First-principles data

With r2SCAN, we obtain for Ba₅Mg₄Ga₄ [I4/m] a states at the Fermi level of 0.72 per eV per atom.

Calculations on Y₃Sc₃IrTe₂ [P6̄2m] with r2SCAN yield a states at the Fermi level of 0.76 per eV per atom.

Calculations on SrLa₄Cr₅O₁₅ [C2/m] with r2SCAN+U yield a states at the Fermi level of 0.50 per eV per atom.

Calculations on Mg₃CuZn₈ [R3m] with r2SCAN yield a states at the Fermi level of 0.22 per eV per atom.

With r2SCAN, we obtain for La₂Mg₁₅Al₂ [R3̄m] a states at the Fermi level of 0.28 per eV per atom.

With r2SCAN+rVV10, we obtain for Y₃Te₄ [Pbam] a states at the Fermi level of 0.26 per eV per atom.

With r2SCAN, we obtain for Sc₅Mg₂Ir₂Au [P4/mbm] a states at the Fermi level of 0.92 per eV per atom.

With r2SCAN, we obtain for DyHg₃ [P6₃/mmc] a states at the Fermi level of 0.45 per eV per atom.